First-principles data

Task: estimate the DFT (LDA) result for PbHg3TeSe3 [Cm] (remark: without LO-TO splitting).
Answer: top optical phonon 185 cm⁻¹

Task: estimate the AM05 result for Fe4Co2Al3Si3 [Imm2] (remark: doubtful: it includes the strain energy of another functional's geometry).
Answer: energy of mixing from Co2AlSi and Fe2AlSi in the Fm-3m structure -37.79 meV/atom

Q: What does DFT-PBEsol give for HfTiMoPd [P4mm]?
A: The elastic Debye temperature is 309.7 K.

Q: What does vdW-DF3-opt2 give for YZrGe [P4/nmm]?
A: The volume is 22.6 Å³ per atom.

Q: What does HSE06+D3 give for 2H-WSe2 [P63/mmc] (+4.5% shear strain between [1-100] and [11-20])?
A: The lowest optical phonon at the zone centre (negative if imaginary) is 20.12 cm⁻¹.

Q: What does HSE06+D3(BJ) give for VClBr3 [Pmn2_1] (at 2 gigapascals)?
A: The volume is 27.5 Å³ per atom.

Q: What does r2SCAN+D3(BJ)-ATM give for CaCu4P2 [R-3m] ((0001) plane strained biaxially by -0.5%)?
A: The density of states within about 0.2 eV of the Fermi level is 0.193 states/eV per atom, the energy relative to the unstrained cell is 0.566 meV/atom and the mean in-plane stress, positive in tension is -1.334 GPa.

Q: What does r2SCAN+D4 give for K2TlAsI6 [R3]?
A: The lowest optical phonon at the zone centre (negative if imaginary) is 27.99 cm⁻¹, the mean electronic relative permittivity is 5.558 and the long-wavelength refractive index (mean over directions) is 2.357.

Q: What does PET-OMat-S (machine-learned potential) give for Hf2MoN3 [Immm]?
A: The energy of formation is -1.32 eV per atom.

Q: What does DFT-PBEsol give for ordered Ga0.75Al0.25N [P3m1] ((0001) plane strained biaxially by -2.4%)?
A: The energy relative to the unstrained cell is 18.54 meV/atom and the mean in-plane stress, positive in tension is -11.39 GPa.

Task: estimate the DFT-HSE06 result for ordered Hf0.25Zr0.75C [Cmmm].
Answer: theoretical band gap 0.00 eV

Task: estimate the PET-OMAD-S (machine-learned potential) result for half-Heusler HfPtGe.
Answer: energy of formation -1.00 eV per atom

Task: estimate the rVV10 result for Ge4SF6 [R3] (at 6 gigapascals) (remark: doubtful: it relaxed to a cell whose proportions differ from the given one's by over 8%).
Answer: volume 14.8 Å³ per atom

Q: What does r2SCAN+D4 give for BaSiP2O8 [C2/m] (at 6 gigapascals)?
A: The lowest optical phonon at the zone centre (negative if imaginary) is 97.04 cm⁻¹, the mean electronic relative permittivity is 2.824 and the long-wavelength refractive index (mean over directions) is 1.680.

Task: estimate the DFT-PBEsol result for zinc-blende silicon carbide (+4.5% (111) biaxial strain, out-of-plane dimension fixed).
Answer: energy relative to the unstrained cell 71.03 meV/atom and mean in-plane stress, positive in tension 22.13 GPa

Experiment gives GaN (P63mc) an electronic permittivity of 5.3. Experiment gives GaN (wurtzite, P63mc) a refractive index of 2.5 (298 K, near band gap energy).
Task: estimate the r2SCAN+D4 result for gallium(III) nitride [R3m].
Answer: lowest optical phonon at the zone centre (negative if imaginary) 90.30 cm⁻¹, mean electronic relative permittivity 5.432, long-wavelength refractive index (mean over directions) 2.331 and birefringence (extraordinary less ordinary index) 0.015